Calculated properties

monoclinic Hf<sub>2</sub>TiS<sub>6</sub> (C2/m, #12), 2D slab, 1-layer-thick film
functional: PET-OMAD-S (machine-learned potential)
remark: doubtful: it includes the strain energy of another functional's geometry
formation energy: -1.49 eV/atom

CoNi2Cu (Pmm2)
functional: WC
remark: doubtful: it includes the strain energy of another functional's geometry
formation energy: 0.07 eV/atom

rhombohedral Sc<sub>2</sub>ZnSnO<sub>6</sub> (R3, #146)
functional: r2SCAN meta-GGA
remark: doubtful: it includes the strain energy of another functional's geometry
formation energy: -2.80 eV/atom

monoclinic MnSbS<sub>2</sub>Br (C2/m, #12)
functional: PET-OMat-S (machine-learned potential)
formation energy: -0.55 eV/atom

orthorhombic ordered Cd<sub>0.5</sub>Mg<sub>0.5</sub>Se (Pmc2<sub>1</sub>, #26)
functional: r2SCAN meta-GGA
remark: doubtful: it includes the strain energy of another functional's geometry
formation energy: -1.11 eV/atom

rhombohedral AlVC<sub>2</sub> (R3m, #160)
functional: GGA-PBE
remark: doubtful: it includes the strain energy of another functional's geometry
formation energy: 0.09 eV/atom

tetragonal Nb<sub>4</sub>N<sub>5</sub> (I4/m, #87)
functional: GGA-PBE
formation energy: -1.08 eV/atom

HfTiSe2Te2 (P2/m)
functional: DFT-LDA
remark: doubtful: it includes the strain energy of another functional's geometry
formation energy: -0.97 eV/atom